{"compound": "MnSnTa2O8", "space_group": "C2/m", "system": "spins ferromagnetic", "observed": "MnSnTa2O8 (wodginite, C2/c): density = 7.69 g/cm³ (single crystal, natural mineral)", "method": "PBEsol", "unit-cell parameter a [angstrom]": 8.793, "b [angstrom]": 5.944, "c-axis lattice parameter [angstrom]": 6.606, "volumetric mass density [g/cm³]": 6.389, "mean distance to the closest neighbouring atom [angstrom]": 1.879, "conventional unit cell angle β [°]": 92.69}
{"compound": "Al₄Ga₄N₅P₃", "space_group": "Pm, monoclinic", "method": "PBE", "unit-cell parameter a [angstrom]": 4.783, "b [angstrom]": 3.440, "c-axis lattice parameter [angstrom]": 13.97, "volumetric mass density [g/cm³]": 3.971, "mean distance to the closest neighbouring atom [angstrom]": 2.008, "conventional unit cell angle β [°]": 90.32}